According to r2SCAN with HSE06 band edges, Cd on Ge's site in chalcopyrite CdGeP2 (I-42d) (in the growth that favours it most) has a formation energy (E_F = E_g/2) of 1.20 eV.
At the r2SCAN with HSE06 band edges level, the Pt vacancy in CaPt3O6 (Cmmm, #65) (Wyckoff position 2b at (0.5, 0, 0), most favourable chemical potential limit for the defect) (remark: further charges may be stable) shows a formation energy (E_F = E_g/2) of 1.85 eV.
At the r2SCAN with HSE06 band edges level, Ge on Cu's site in stannite Cu2HgGeS4 (I-42m) (in the growth that favours it most) (remark: further charges may be stable) shows a formation energy (E_F = E_g/2) of 1.55 eV.
At the r2SCAN with HSE06 band edges level, the As vacancy in Mg2Si2As3P (C2, #5) (Wyckoff position 2a at (0, 0.7, 0), chemical potentials most favourable to the defect) shows a formation energy (E_F = E_g/2) of 2.85 eV.